Computed values

Calculations on antipolar o-ZrO2 (Pbca) with 6.25% Y cation substitution compensated by 1.56% vacancies on the O sublattice (polar-phase (111) in-plane lattice, ε_∥ = +2%, this phase in its lowest-energy epitaxial orientation, single quasirandom Zr30Y2O63 supercell) with r2SCAN+rVV10 yield an average Bader charge per Y atom of 2.25 e, an average Bader charge per Zr atom of 2.69 e and an average Bader charge per O atom of -1.35 e. Calculations on the etch step (*Ge)2GeCl2 + HCl(g) → (*Ge)GeCl3 + *GeH (HCl breaking the Ge-Ge back bond; once the site has reacted with 1 HCl) on Ge(100)-(2×1), with one Cl on each dimer atom (1.28 nm² cell) with r2SCAN+rVV10 (remark: includes the strain of a crowded layer) yield a Ge-Cl separation at the saddle point (bond formed in the reaction) of 2.51 Å, a Ge-H separation at the saddle point (bond formed in the reaction) of 2.07 Å, a r(Cl-H) at the TS, bond broken of 1.37 Å, a Ge-Ge interatomic distance at the saddle point, a bond the reaction breaks of 3.35 Å and a lower bound on the imaginary frequency of the transition state of 233 cm-1. Calculations on the removal of one surface atom as SiH3(g) on H-passivated Si(110) slab, one H per top Si atom, with 9.6 H per square nanometre adsorbed on it (1.25 nm² slab cell) with rev-vdW-DF2//r2SCAN+rVV10 (remark: not checked against measurements; a rebuilt layer, which a real surface needn't reach; an upper bound) yield a lowest-energy removal cost among the sites examined, any ligands taken off the surface of 3.27 eV. With r2SCAN-D4/SMD//B3LYP-D4 with no outer waters, we obtain for the anation of [MnCl(H2O)5]⁺ by Cl⁻ to yield [MnCl2(H2O)4] and H2O in aqueous medium (remark: the same calculation in ωB97M-V/SMD missed its lab check; the method's mean absolute error on like measurements is 8.8 log units) a log10 K_assoc at T = 25 °C of 6.4. With DFT (PBEsol), we obtain for the polar Pca2₁ phase of HfO2 with 18.8 cat.% Ga and compensating vacancies on 4.69% of O sites (cell and ions relaxed to zero stress, single Hf26Ga6O61 SQS cell, single-domain state, 1 along the long axis, 3 along P measured from the fluorite phase) (remark: not checked against measurements) an elastic stiffness coefficient c44 (Voigt notation) of 73 GPa, an elastic stiffness coefficient c55 (Voigt notation) of 52 GPa and an elastic stiffness coefficient c66 (Voigt notation) of 90 GPa. Calculations on Ga-site Co (CoGa) in β-gallium oxide [C2/m] (charge -1, spin 3/2, on the Ga site with 6 O at a mean 2.00 Å, about Cs symmetry, nucleus: Ga with 4 O at 1.81 to 1.87 Å, 3.34 Å from the atom with the most spin, mean of 2 alike) with HSE06 hybrid DFT yield an e²qQ/h for ⁶⁹Ga of 19.4 MHz, an asymmetry of the EFG tensor of 0.27, an atomic spin population (Voronoi partitioning) of 0.003 electrons, a l = 1 component of the spin population in the atom's PAW sphere of 0.001 electrons and an atomic d spin population ρ_d (PAW sphere) of 0.001 electrons. With DFT (PBEsol), we obtain for Ta substituting for Ni at the Σ3 (112)[1-10] symmetric tilt grain boundary in CsCl-type NiAl (one solute atom per 0.80 nm²) (remark: not checked against measurements) an impurity segregation energy at the most favourable site with respect to a substitutional lattice site in bulk NiAl (negative = exothermic) of -0.89 eV. Calculations on the electron-impact fragmentation of CuCl(OH2) gas into the anion CuCl⁻ and the cation H2O⁺ with r2SCAN-D4//ωB97X-D3(BJ) (remark: not checked against measurements) yield a 0 K thermochemical limit for the reaction of 12.13 eV. With PBEsol ΔSCF on HSE06 geometries, we obtain for an N atom (bonded to 3 Si at 1.72 to 1.80 Å; 3.0 Å from the defect's centre; 4.2 Å into the amorphous Si3N4 from the interface at the Ga face (0001) of GaN) at an N vacancy (charge -1; 5.1 Å into the amorphous Si3N4 from the interface at the Ga face (0001) of GaN) in a stack of Si3N4/GaN system (polar GaN orientations) (remark: atoms' shifts narrowly missed their lab check; one small model of the interface; includes a wider rearrangement of the stack; includes this model's interface dipole) a N 1s XPS chemical shift relative to the average binding energy inside defect-free GaN of -0.87 eV, a ΔE_init(N 1s) relative to the mean binding energy inside defect-free GaN of -1.39 eV and a core-hole screening term in the nitrogen 1s photoemission shift from the mean line inside the GaN before the defect is introduced of 0.52 eV. Calculations on N on O's site in amorphous In-Ga oxide (In:Ga = 1:1) (at an O site originally bonded to Ga at 1.82 Å, In at 2.03 Å, Ga at 2.11 Å) with HSE06 hybrid DFT (remark: a learned potential made the glass; not checked against measurements, and a related check on crystals missed; one site in one model; includes a lasting rearrangement of the glass) yield a (+1/-1) defect level above the top of the valence band of 2.03 eV. Calculations on RuCp2 adsorbed on α-cristobalite SiO2(101) with 4.9 Si-CH3 per nm² (coverage 0.61 per nm², intact) with r2SCAN+rVV10 yield a total Bader charge summed over the adsorbate atoms, net of nuclear charge of 0.02 e and a shift in the local vacuum level above the surface upon adsorption of -0.06 eV. Calculations on aqueous-phase scission of the gallium–phosphorus bond in Ga(OH)2(H2O)-PH2 (a molecular model for GaP) by HF (no further explicit waters, etchant at 1 mol/L, a path on which the metal first binds the new group) with ωB97M-V/SMD//B3LYP-D4 (remark: this method missed its lab check; includes the metal's uptake of water; the metal may hold too few waters) yield a ΔE_elec of the product complex vs. separated reactants of -63.9 kJ mol⁻¹. Calculations on the P-vacancy pair (PN–VN) in titanium nitride (minimum-energy geometry along the jump path) with DFT (PBEsol) (remark: a rival form or path lies close; not checked against measurements) yield a lowest principal value of the force dipole tensor (positive when it dilates the crystal) of 18.5 eV, an intermediate eigenvalue of the elastic dipole tensor (positive for lattice expansion) of 20.6 eV and a largest eigenvalue of the defect force-dipole tensor (positive when the defect expands the lattice) of 22.7 eV. With PBE0-D3(BJ)//ωB97X-D3(BJ), we obtain for gaseous MoH⁻ (quintet, anion of: molybdenum monohydride) (remark: a ground state's spin is unsure) a septet electronic energy relative to the quintet of -0.04 eV. Calculations on a C atom (bonded to 2 H and 2 C; 3.4 Å above the adsorbate-free surface's top heavy atom; one of 3 alike) of intact adsorbed HexSH on Mo(110) (clean surface) (coverage = 0.89/nm2) with r2SCAN on r2SCAN+rVV10 geometries (remark: at best metastable, as a reacted form is lower) yield a Bader charge on C in the ground state of -0.01 e, a Q_Bader of C (final state, incl. core-hole charge) of -1.11 e, a number of electrons gained by the adsorbate on core-hole formation from Bader analysis, which overestimates the charge transfer of 0.45 and a highest minus lowest initial-state C 1s core-level shift (CLS) among like atoms of 0.09 eV. Calculations on Ca-doped rocksalt ZnO with 25% of the cation sites substituted (0 GPa, Zn36Ca12O48 quasirandom supercell, single configuration) with DFT (PBEsol) (remark: the same calculation in r2SCAN+rVV10 missed its lab check) yield an energy difference from the wurtzite phase, E − E_wurtzite of 103.1 meV per formula unit. With DFT (PBEsol), we obtain for randomly placed Mo vacancies in Mo3Si [Pm-3n] (12.0 per 100 lattice sites, or 16% of the Mo sites) a minimum interatomic distance r_min for Si-Si pairs of 3.89 Å, a d_min(Si–Mo) of 2.50 Å and a minimum interatomic distance r_min for Mo-Mo pairs of 2.32 Å. With HSE06 on r2SCAN geometries, we obtain for an O atom (neighbours Ga at 1.86 Å (which has 4 O), In at 2.13 Å (5 O), In at 2.23 Å (5 O), In at 2.31 Å (6 O); 2.62 Å from the defect) at an O vacancy (charge +2; the missing O was bonded to 1 In and 2 Ga; nearest metals Ga at 2.0 Å, In at 2.4 Å, Ga at 2.6 Å, Zn at 2.6 Å and In at 3.2 Å) in amorphous In-Ga-Zn-O (In:Ga:Zn = 1:2:1) (remark: such values missed their lab check; a learned potential made the glass; includes a lasting rearrangement of the glass) a ¹⁷O NMR quadrupolar coupling parameter C_Q of 2.09 MHz and an asymmetry η_Q of the quadrupole coupling tensor of 0.80. With r2SCAN meta-GGA, we obtain for S substituting for Si at the (111) twin boundary in MnP-type NiSi (most stable site, one solute atom per 1.14 nm²) a minimum S-Si distance from the solute of 2.18 Å, a minimum S-Ni distance from the solute of 2.21 Å, a Bader charge of the S solute of -0.99 e and a volume of the Voronoi polyhedron around the S solute of 12.8 Å³. With scalar-relativistic CCSD(T), we obtain for an isolated pair of neutral Be and Ar atoms (lowest electronic state found, head-on collision, by centre-of-mass energy) (remark: not checked against measurements) a distance of closest approach at 1000 eV of 0.2717 Å and a distance of closest approach at 3000 eV of 0.1474 Å. With r2SCAN+rVV10//rev-vdW-DF2, we obtain for CH2OH(ads) → CHOH(ads) + H(ads) on Si-terminated NbSi2(10-12) (remark: the same calculation in rev-vdW-DF2 missed its lab check) an activation barrier relative to the adsorbed reactant of 1.11 eV. With HSE06 hybrid DFT, we obtain for near-interfacial V_O defect with one F atom added, a-Al2O3 on a-InGaZn4O7 (0.7 Å into the a-Al2O3 from interface 1) (remark: one site in one model; includes a wider rearrangement of the stack; a lower structure may be missing; not checked against measurements) an energy released on binding a free F atom, with the Fermi level at the valence-band maximum of amorphous InGaZn4O7 of 2.80 eV, a binding energy E_b referenced to an isolated F atom, positive for a bound state, for the Fermi level at the middle of the amorphous InGaZn4O7 band gap of 4.03 eV and a binding energy with respect to atomic F (positive = exothermic binding) at E_F = E_C of amorphous InGaZn4O7 of 5.27 eV. With r2SCAN with HSE06 band edges, we obtain for Ti-site Sb (SbTi) in PZT 50/50 [R3m] (atoms exchanged with reservoirs of the pure elements) (remark: not checked against measurements) a defect formation energy E^f for a mid-gap Fermi level of 5.15 eV and an energetically most favorable charge state, Fermi level halfway between VBM and CBM of 1 e. With RPBE//rev-vdW-DF2, we obtain for Ir(CH2CHCH2)(CO)3* dissociation into Ir(CH2CHCH2)(CO)2* and CO* on Ir(111) (remark: it probably has a faster way to split) a transition-state energy referenced to the vapour-phase reactant of -1.80 eV.